Computed values

Within HSE06, BaVO2(SeO3)F in Pbca is found to have a calculated bandgap energy of 4.57 eV.
Within r2SCAN0, Ba7Ca8ZnO16 in P21 is found to have a calculated bandgap energy of 5.14 eV.